Calculated properties

According to DFT (PBEsol), TaVCN [#174] (in the TaNbCN lattice) has a density of states within about 0.4 eV of the Fermi energy of 0.444 states/eV per atom.
According to DFT-LDA, Pd8Ge3Si [#187] (in the Ni8Ge3Si lattice) has a density of states within about 0.4 eV of the Fermi energy of 0.321 states/eV per atom.